{"compound": "silicon", "system": "complex formed by a substitutional Sb impurity and a substitutional C impurity, charge 0, C3v symmetry", "method": "r2SCAN", "mean bond length d_C–Si from the defect C to its 3 nearest Si atoms (64-atom host supercell, 1×1×1 k-mesh) [Å]": 1.956, "net spin magnetic moment [μB]": 1}